Q: What does PBEsol give for BiPd2RhTe2 (space group Pnma)?
A: The bulk elastic modulus is 120 GPa.

Q: What does r2SCAN give for O$_6$Sc$_2$W (space group P321)?
A: The magnetic moment is 0.00 μB per atom.

Task: estimate the r2SCAN result for Ni2In2O7 (space group P-1).
Answer: magnetic moment 0.00 μB per atom

Q: What does HSEsol give for In$_{31}$S$_{32}$SbSn$_8$ (space group R3)?
A: The magnetic moment is 0.00 μB per atom.